First-principles data

r²SCAN predicts that an O atom (bonded to 4 Zn; 2.68 Å from the defect) at an O vacancy (charge 0; the missing O was bonded to 2 In and 1 Zn; nearest metals In at 2.1 Å, In at 2.2 Å, Zn at 2.5 Å, Zn at 2.8 Å and Zn at 3.6 Å) in amorphous InGaZnO4 of low density (4.75 g/cm³) (remark: such values missed their lab check; a learned potential made the glass; the sign means little, as η is near 1) has a quadrupole coupling C_Q of ¹⁷O of 2.28 MHz and a field-gradient asymmetry η of 0.95.

r²SCAN+rVV10 predicts that the band of the skeletal bend at Zr bonded to three Cl and two O (mixed with the torsion of OH bonded to Si; Hf-O stretch of OH bonded to Hf and Zr; one mode per cell) at the reacting site after the step Hf-O-H* + ZrCl4 → Hf-O-ZrCl3* + HCl (earlier: HfCl4 binds at O-H and loses Cl as HCl, then H2O replaces the grafted group's Cl with OH, releasing HCl (three times)) on alpha-cristobalite SiO₂ (101) surface carrying 4.9 × 10¹⁴ single silanols/cm² (cell area 1.6 nm²) (remark: not checked against measurements; the product may have lower forms) has an infrared intensity (per cell, field normal to the surface) of 1.5 km/mol.